DFT results

Al3Sc in Pm-3m, L12 structure, in shear on (111) along [-1-12], other stresses relaxed | r2SCAN meta-GGA (remark: past the first instability in r2SCAN) | bond length d of the most stretched Al–Al pair at a shear strain of 21% 3.154 Å | bond length d of the most stretched Al–Al pair at a shear strain of 24.5% 3.211 Å | bond length d of the most stretched Al–Al pair at a shear strain of 28% 3.270 Å | bond length d of the most stretched Al–Al pair at a shear strain of 31.5% 3.331 Å | bond length d of the most stretched Al–Al pair at a shear strain of 35% 3.397 Å
tetragonal niobium trialuminide (NbAl₃) in I4/mmm, no. 139, D022, uniaxial [001] tension under a fixed hydrostatic pressure of 4 GPa, all other stress components relaxed, stress and strain taken as increments from the hydrostatic state | r2SCAN meta-GGA (remark: past the first instability in r2SCAN) | length of the most stretched Al–Al bond at 17.5% tensile strain 3.118 Å | length of the most stretched Al–Al bond at 20% tensile strain 3.158 Å | length of the most stretched Al–Al bond at 22.5% tensile strain 3.200 Å | length of the most stretched Al–Al bond at 25% tensile strain 3.242 Å | length of the most stretched Al–Al bond at 27.5% tensile strain 3.284 Å | length of the most stretched Al–Al bond at 30% tensile strain 3.326 Å